L12 Fe3Pt, Ni_Pt, site fraction 1/8 | r2SCAN | cell length a: 3.728 Å | mean distance between the dopant and its 12 nearest neighbours: 2.581 Å | atomic volume change ΔΩ/Ω_0: -1.252 %